First-principles data

Within r²SCAN+rVV10, palladium incorporated on the tin sublattice (PdSn) in α-SnO (1 out of 16) is found to have an average DOS within approximately ±0.4 eV of the Fermi level of 0.029 states/eV per atom.

Within MS2, an ultrathin sheet of Bi₂O₂ClBr (at an in-plane biaxial strain of -2%) is found to have an ionization potential (IP) of 7.25 eV.

The (11-20) surface of CdHgS2 [R3m] (8.3 Å film) was studied in DFT-r2SCAN, where its surface formation energy equals 0.33 J/m².

Within DFT-r2SCAN, the (100) face of Cs₂CdAsH [P2₁/m] (14.5 Å thick film) is found to have a surface formation energy of 0.10 J/m².

Within r²SCAN+D3(BJ)-ATM, oxygen incorporated on the nitrogen sublattice (ON) (site 2 of 2) in Hf₈CN₄ [R3̄m] (1 out of 8) (remark: doubtful: it includes the strain energy of another functional's geometry) is found to have a ΔE_sub of -0.90 eV.

Within DFT-PBEsol, the (010) face of In₂AlAs₂Sb [Cm] (4.3 Å thick film) is found to have an electron affinity of 3.69 eV.

Within HISS, ordered Sr₀.₅Ca₀.₅F [R3̄m] is found to have an elastic stiffness constant C44 of 25.03 GPa and a ν_VRH of 0.284.

The (101̄0) face of Sc₆MnAs₂ [P6̄2m] (18.7 Å thick film) was studied in TASK, where its work function equals 2.48 eV.

Within optPBE-vdW, the (001) face of Al₂O₃ [C2/c] (11.6 Å thick film) is found to have an electron affinity of 2.76 eV. Experimentally, Al2O3 (phase not stated) has an electron affinity of 1.35 eV.

Cd3Zn2SeTe4 [Cm] was studied in DFT-PBEsol, where its unit-cell parameter a equals 7.622 Å, its cell parameter along the b axis equals 4.414 Å, its c-axis length equals 18.23 Å, its calculated density equals 5.779 g/cc, its mean nearest-neighbour distance equals 2.662 Å and its mean bond length at the Zn site for 4-fold coordination equals 2.659 Å.

MgCd2SSe2 [Cmc21] was studied in GW (G0W0@r²SCAN), where its calculated max. energy gap near E_F equals 2.497 eV and its calculated energy of the lowest unoccupied state relative to the highest occupied state equals 2.497 eV.

The (110) face of ordered Mg₀.₂₅Zn₀.₇₅O [Cmcm] (11.0 Å thick film) was studied in DFT-HSE06, where its electron affinity equals 3.17 eV.

Within HISS, Cu8P [I4/mmm] is found to have a calculated band gap of 0.00 eV.

Within DFT-HSE06, the (010) face of Ag₅Cu [Amm2] (4.2 Å thick film) is found to have a calculated band gap of 0.00 eV.

The (101) face of rutile-type IrO₂ (10.3 Å thick film) was studied in DFT-r2SCAN, where its work function equals 5.34 eV.

A neutral tin antisite on the palladium site (SnPd) (site 3 of 4) in Pd₉Sn₂Bi [P4/mmm] (24-atom host supercell) was studied in DFT-PBEsol, where its average DOS within approximately ±0.4 eV of the Fermi level equals 0.532 states/eV per atom.

The (100) face of Sc₂MnRh₃ [Cmmm] (6.5 Å thick film) was studied in MACE-MPA-0 (machine-learned potential), where its surface formation energy equals 1.65 J/m².

Within DFT-HSE06, the (100) face of LiEuO₂ [Pnma] (16.9 Å thick film) (remark: doubtful) is found to have a calculated band gap of 2.73 eV.

The (100) face of HfAg₃ [P4/nmm] (6.4 Å thick film) was studied in DFT-HSE06, where its work function equals 3.60 eV.

Sr substituting for K in KNa4I5 [Immm] (1 in 5) was studied in DFT-PBEsol, where its calculated max. energy gap near E_F equals 3.474 eV and its calculated energy of the lowest unoccupied state relative to the highest occupied state equals 0.000 eV.

A neutral Ta-on-W antisite (6-fold site) in TaW2MoAs6 [Cm] (30-atom cell, from the pure elements) was studied in DFT-r2SCAN, where its E_form equals -0.64 eV.

LaPt₂Ge [Cmcm] was studied in DFT-r2SCAN, where its unit-cell parameter a equals 4.173 Å, its cell parameter along the b axis equals 18.79 Å, its c-axis length equals 4.228 Å, its calculated density equals 12.06 g/cc, its mean nearest-neighbour distance equals 2.640 Å and its shortest interatomic distance equals 2.464 Å.

A neutral hafnium antisite on the titanium site (HfTi) in ordered Hf₀.₅Ti₀.₅Cr₂ [F4̄3m] (relative to the pure elements, supercell of 24 atoms) was studied in MS-PBEl, where its E_form equals 0.12 eV.

A neutral scandium antisite on the iridium site (ScIr) in Sc₂IrCu [Fm3̄m] (relative to the pure elements, supercell of 32 atoms) was studied in DFT-PBEsol, where its E_form equals 3.10 eV.

The (010) face of BaO₆Br₂ [C2/c] (8.1 Å thick film) was studied in DFT-PBEsol, where its ionization potential (IP) equals 6.97 eV.

Within DFT-r2SCAN, Zr₂TaWSi₂ [Pmn2₁] is found to have a calculated density of 9.618 g/cc, a mean nearest-neighbour distance of 2.628 Å, a unit-cell parameter a of 3.572 Å, a cell parameter along the b axis of 6.983 Å, a c-axis length of 8.353 Å and a mean bond length at the Zr site for 4-fold coordination of 2.769 Å.

Pt2NiSi4 [R-3m] was studied in DFT-PBEsol, where its ΔH_f equals -0.53 eV/atom.

Germanium incorporated on the indium sublattice (GeIn) (6-fold site) in In₃S₄ [I4₁/amd] (1 out of 12) was studied in DFT-PBEsol, where its ΔE_sub equals 0.40 eV.

Arsenic incorporated on the sulfur sublattice (AsS) (site 2 of 6) in Mg₃Cd₄S₆Se [Cm] (1 out of 12) was studied in DFT (LDA), where its net magnetic moment of the simulation cell (spin only) equals 1 Bohr magnetons and its highest spin moment of any atom equals 0.554 Bohr magnetons.

The (112̄0) face of Pb₄SSe₂Te [R3m] (4.3 Å thick film) was studied in DFT-HSE06, where its surface formation energy equals 0.17 J/m².

Within DFT-r2SCAN, hydrogen incorporated on the titanium sublattice (HTi) in antiferrodistortive SrTiO₃ (1 out of 8) is found to have a unit-cell parameter a of 5.496 Å, a c-axis length of 7.891 Å, a ⟨d⟩ from the doped site to its 6 NNs of 2.014 Å and a change in cell volume per atom of 0.004 %.

The (001) face of UB₁₂ [Fm3̄m] (11.1 Å thick film) was studied in DFT-r2SCAN, where its average DOS within approximately ±0.2 eV of the Fermi level equals 0.334 states/eV per atom.